- (10-11)-oriented SnLi$_2$N$_2$ surface (No. 164), 10.0 Å thick layer: PBE+D3(BJ) calculated minimum direct energy gap 0.783 eV
- AlOCl (Pmmn), sheet, 3 layers: LDA calculated minimum direct energy gap 6.071 eV
- Bi$_3$SbSe$_3$Te$_3$ (No. 6): HSE06 calculated minimum direct energy gap 0.374 eV
- Sb$_4$Se$_3$Te$_3$ (No. 6): HSE06@PBE calculated minimum direct energy gap 0.606 eV